Simulation summary

Calculations on the K_Sr defect in SrMgPdZn intermetallic (R3m, no. 160) (1/13 substitution) with r2SCAN+SOC (remark: doubtful: it includes the strain energy of another functional's geometry) yield an energy of substitution of 1.16 eV. With GGA-PBEsol, we obtain for the (11-20) surface plane of BaIrSbO6 (P312, no. 149) (slab thickness = 8.0 Å) an ionization energy of 5.49 eV. Calculations on the (001) surface plane of Ta3WMo intermetallic (C2/m, no. 12) (slab thickness = 11.1 Å) with HSE yield a calculated energy gap of 0.00 eV. With HISS, we obtain for Ti5TaRu6 (Immm) a density of states N(E) averaged over approximately EF ± 0.4 eV of 0.176 states/eV per atom. Calculations on the Te_I defect in TlBr2I (P63/mmc, no. 194) (1/8 substitution) with HSE06+SOC yield a net spin magnetisation per cell of 1.021 Bohr magnetons, a maximum local spin moment of 0.597 Bohr magnetons and a largest orbital moment magnitude on any atom of 0.549 Bohr magnetons. With GGA-PBEsol, we obtain for the (100) surface plane of CuMoO4-III (slab thickness = 9.3 Å) (remark: not the ground state) a density of states N(E) averaged over approximately EF ± 0.2 eV of 0.383 states/eV per atom, a spin polarisation of the electronic states near the Fermi level of 43.26 % and a maximum local spin moment of 0.365 Bohr magnetons. Calculations on K3NbSe2Te2 (Fmm2, no. 42) with GGA-PBEsol yield a formation enthalpy of -0.90 eV atom⁻¹. With r2SCAN+SOC, we obtain for Pd substituting for Pt (site 1 of 7) in Pt11Al5 (P2/m) (1 in 22) (remark: doubtful: it includes the strain energy of another functional's geometry) an energy of substitution of 0.06 eV. With r²SCAN, we obtain for the neutral Vac_Ni defect in Ti2Ni intermetallic (I4/mcm, no. 140) (supercell of 24 atoms) an average outward breathing displacement of the defect's nearest neighbours of -0.007 angstrom and a largest displacement of a host atom of 0.022 angstrom. Calculations on the Sb_Te defect (site 2 of 3) in Zn2STe (Cm, no. 8) (1/9 substitution) with SG4 (remark: doubtful: it includes the strain energy of another functional's geometry) yield an energy of substitution of 1.24 eV. Calculations on the neutral Vac_La defect in LaYCN2O2 (P3m1, no. 156) (supercell of 28 atoms) with r²SCAN yield a net spin magnetisation per cell of 3 Bohr magnetons and a maximum local spin moment of 0.749 Bohr magnetons. With r²SCAN, we obtain for the neutral W_Nb defect in TiNbWRu intermetallic (Pmmm, no. 47) (supercell of 32 atoms) an average outward breathing displacement of the defect's nearest neighbours of -0.023 angstrom and a largest displacement of a host atom of 0.029 angstrom. With HSE, we obtain for the (001) surface of LaRh4Sn6 (I-42m) (9.6 Å film) a density of states N(E) averaged over approximately EF ± 0.2 eV of 0.374 states/eV per atom. With r²SCAN, we obtain for Rh2WO6 (rhodium tungsten oxide) (P42/mnm, no. 136) a unit-cell edge length a of 4.619 angstrom and a c-axis length of 9.094 angstrom. Calculations on Ba2ThS6 (barium thorium sulfide) (P42/nmc, no. 137) with r²SCAN yield a formation enthalpy of -1.95 eV atom⁻¹. Calculations on the Pb_In defect in HfAu2In intermetallic (Fm-3m, no. 225) (1/8 substitution) with HSE yield an energy of substitution of 1.38 eV. With r2SCAN+D3(BJ), we obtain for the neutral Hf_Sr defect in SrHfO3 (strontium hafnium oxide) (R-3c, no. 167) (pure-element reservoirs, 40-atom supercell) a defect formation energy of 4.94 eV. Calculations on the (100) surface plane of CaAlSi (calcium aluminum silicide) (I41md, no. 109) (slab thickness = 4.2 Å) with BEEF-vdW yield an ionization energy of 3.38 eV. Calculations on Hf2CoN2 (hafnium cobalt nitride) (Fmmm, no. 69) with HSE yield a maximum local spin moment of 1.227 Bohr magnetons. With optB88-vdW, we obtain for the Al_Zn defect in BaPtZn intermetallic (P63/mmc, no. 194) (1/12 substitution) (remark: doubtful: it includes the strain energy of another functional's geometry) an energy of substitution of -0.29 eV. With HSE06+D3(BJ), we obtain for Al4SeS5 (Cm, no. 8) a directionally averaged hole effective mass (harmonic mean) of 0.706 mₑ, a modulus of rigidity (Hill average) of 25.48 GPa, a polycrystalline Young's modulus (Hill) of 65.59 GPa, a highest zone-center phonon frequency of the computed cell of 516.4 cm⁻¹, a ΔH_mix relative to Al2S3 (Cmc21) and Al2Se3 (Cmc21) of 10.89 meV per atom and a Poisson's ratio from the Hill-averaged bulk and shear moduli of 0.287. With PBEsol+D3(BJ), we obtain for the neutral S_Te defect (next to 3 Hg and 1 Zn) in HgZn2STe2 (P3m1, no. 156) (pure-element reservoirs, 24-atom supercell) (remark: doubtful: it includes the strain energy of another functional's geometry) a defect formation energy of -0.45 eV. With r2SCAN+rVV10, we obtain for Mo substituting for Y in β-Y2Si2O7 (C2/m) (1 in 6) an energy of substitution of 6.41 eV. Calculations on the (11-20) surface plane of LuCuSi (lutetium copper silicide) (P63/mmc, no. 194) (slab thickness = 6.1 Å) with r²SCAN yield a surface energy per unit area of 1.91 J m-2. With r2SCAN+rVV10, we obtain for the Pd_Co defect in CoNiAs (cobalt nickel arsenide) (F-43m, no. 216) (1/8 substitution) a density of states N(E) averaged over approximately EF ± 0.4 eV of 0.720 states/eV per atom. With GGA-PBEsol, we obtain for a neutral F interstitial in SrTiF5 (C2/c) (28-atom cell, from the pure elements) a defect formation energy of -4.10 eV. Calculations on the Pt_Cu defect in AgCu2Ga2 intermetallic (P4/mbm, no. 127) (1/12 substitution) with GGA-PBEsol yield an energy of substitution of -1.19 eV. With GGA-PBEsol, we obtain for the neutral Vac_O defect (3-fold site) in Sr2MgPoO6 (C2/m, no. 12) (pure-element reservoirs, 30-atom supercell) a defect formation energy of 1.96 eV. With PET-OMat-S (machine-learned potential), we obtain for BaCuPS4 (I-4) an elastic modulus C44 of 8.54 GPa, a Poisson's ratio from the Hill-averaged bulk and shear moduli of 0.363, a vL (polycrystal) of 3.744 km/s, a transverse elastic wave velocity in the polycrystal of 1.735 km/s and a Debye temperature ΘD from the average sound velocity of 194.2 K. With optB88-vdW, we obtain for the Hf_Zr defect (site 2 of 2) in Zr4GaC2P (P-6m2, no. 187) (6.25% Hf-doped) a density of states N(E) averaged over approximately EF ± 0.4 eV of 0.419 states/eV per atom. Calculations on the neutral Vac_Se defect (site 1 of 5) in a sheet of Hf2TaSSe5 (supercell of 27 atoms) with r²SCAN (remark: doubtful) yield a density of states N(E) averaged over approximately EF ± 0.4 eV of 0.339 states/eV per atom. With r2SCAN+SOC, we obtain for the (001) surface of Sc2SiSe (Cmcm) (3.7 Å film) (remark: doubtful: it includes the strain energy of another functional's geometry) a surface energy per unit area of 1.25 J m-2.